crystal & system & method & remark & result \\
\hline
single indium adatom on a bare AlN(10-10) surface & unreacted with the surface & rev-vdW-DF2 & the same calculation in r2SCAN+rVV10 missed its lab check & adatom adsorption energy vs. free atom, sign chosen so that positive means bound 1.99 eV \\
the gas-phase dissociative electron attachment e⁻ + SnMe3(OAc) → SnMe3⁻ + OAc & - & B2GP-PLYP-D3(BJ)//ωB97X-D3(BJ) & not checked against measurements & Eth (thermochemical, 0 K) 2.59 eV \\
gaseous Ir(CO)(NO) & name: carbonyl(nitrosyl)iridium & ωB97M-V//ωB97X-D3(BJ) & - & ΔE for cation relaxation from the neutral equilibrium structure -0.28 eV \\
α-cristobalite SiO2(101) slab bearing 4.9 single silanols (≡Si-OH) per square nanometer of surface & band of the Hf-Cl stretch of Cl bonded to Hf (2 modes per cell) at the reacting site after the step O-HfCl3* + H2S → O-HfCl2(SH)* + HCl (earlier: HfCl4 binds at O-H and loses Cl as HCl), 1.6 nm² cell & PBEsol & not checked against measurements; the product may have lower forms; less sure, as it couples to atoms that were held; rough, from few k-points & infrared intensity per cell, sum of the two in-plane polarizations 150 km/mol \\
metal-ferroelectric-metal stack of (001)-oriented Pca2_1 HfO2 and Co-terminated CoSi2(001) at zero bias & 8 cation planes thick, fluorite-type CoSi2 strained to fit the film, abrupt single-domain model, polarization counted from cubic fluorite & PBEsol on r²SCAN+rVV10 geometries & not checked against measurements; the electrode is strained by up to 5.6% & electric field across the film thickness (negative when opposing the polarisation) 6.4 MV/cm \\
a-Si3N4 with 4.3 NH2/nm² and 4.3 NH/nm² & reaction N-H* + Si2Cl6 → N-SiCl3* + SiHCl3, 1.16 nm² cell & rev-vdW-DF2//r²SCAN+rVV10 & not checked against measurements; its edge-sharing tetrahedra may be unusually reactive; one patch of a glass that a learned potential made; the slab has a lower form & ΔE, separated reactants → adsorbed products -1.38 eV; reaction energy including product desorption, relative to the separated reactants -0.99 eV; by-product desorption energy 0.39 eV \\
MnP-type NiSi(010) / 7 N atoms nm⁻² / MnP-type NiSi(010) & listed from the bottom up, close-packed rows parallel & r2SCAN & an idealized interface & average QTAIM (Bader) charge of the interlayer N atoms -2.30 e; nearest-neighbor N-Si distance (shortest) 1.76 Å; nearest-neighbor N-Ni distance (shortest) 2.19 Å \\
phosphosilicate glass with one P to eight Si (modelled as Si32P4O74) & reaction P-O + HCl → P-Cl + H-O of one molecule with one P-O bond, at one 1.58 Å bond picked for a low product, with the attacked P bonded to 4 O, and the leaving O to 1 P and 1 Si at an angle of 143° to the bond & r²SCAN+rVV10 & this method missed its lab check on reaction energies; the glass is a bond-switching model & ΔrG at 25 °C and gas partial pressures of 1 bar each 0.34 eV; ΔrG at 400 °C and gas partial pressures of 1 bar each 0.91 eV; ΔrG at 900 °C and gas partial pressures of 1 bar each 1.64 eV \\